DFT results

When an N atom (in H8NSi3; bonded to 3 Si) of the adsorbed product of the step O-H* + SiH3(NSi2H6) → O-SiH2(NSi2H6)* + H2 on amorphous SiO2 surface with OH at an areal density of 4.1 nm⁻² (θ = 0.69 nm⁻²) is calculated with PBEsol ΔSCF on r2SCAN+rVV10 geometries (remark: its lab check passed, but had no case like this; one small patch, and a learned potential made the glass; the surface is metastable, as it has a lower form; the product may have lower forms), the E_B(N 1s) (adsorbate-free surface E_vac = 0, calibrated to one experimental line) is 403.69 eV. When a surface N atom (bonded to 3 Si, and to Hf of the adsorbate; 1.2 Å below the adsorbate-free surface's top heavy atom) beside the adsorbed product of the step N-Hf(NH2)(NMe2)2* + NH3 → N-Hf(NH2)2(NMe2)* + HNMe2 (earlier: Hf(NMe2)4 binds at N-H and loses NMe2 as HNMe2, then NH3 replaces the grafted group's NMe2 with NH2, releasing HNMe2) on β-Si3N4(0001) with 6.0 NH2 and 6.0 NH per nm² (coverage 0.67 per nm²) is calculated with r2SCAN ΔSCF on r2SCAN+rVV10 geometries (remark: its lab check passed, but had no case like this; the product may have lower forms), the E_B(N 1s) (adsorbate-free surface E_vac = 0, calibrated to one experimental line) is 400.68 eV, the N 1s relative binding energy (substrate line set to zero) is 0.26 eV, the initial-state contribution to the N 1s core-level shift relative to the substrate peak is 0.22 eV and the N 1s core-level shift from the substrate line (final-state part only) is 0.04 eV.